DFT-r2SCAN run on Ag3Na2F4Br (space group Cm) finished: average bond length from Ag to its 6 closest atoms = 2.602 angstrom, average bond length from Na to its 6 closest atoms = 2.472 angstrom
DFT-r2SCAN run on AgNa4F4Br (space group Cm) finished: average bond length from Ag to its 6 closest atoms = 2.574 angstrom, average bond length from Na to its 6 closest atoms = 2.518 angstrom